DFT results

KAsO3 (space group P-1) by r²SCAN => net magnetic moment μ 0.00 μB per atom
CaAl3 (space group P63/mmc, hexagonal), (10-12) slab by r²SCAN => WF 3.29 eV